Calculated properties

hydrogen-covered silicon (110) surface, reaction GaCl3(g) + H* → GaCl2* + HCl(g) (exchange with a surface group; the two bonds swap partners) at a surface Si atom, 1.25 nm² cell / transition-state theory on rev-vdW-DF2//r2SCAN+rVV10 (remark: not checked against measurements; a higher saddle may lie on the way; other bonds change too) / lg(k/s⁻¹), adsorbed state → TS, at 800 °C 7.0 / lg(k/s⁻¹), adsorbed state → TS, at 1000 °C 8.0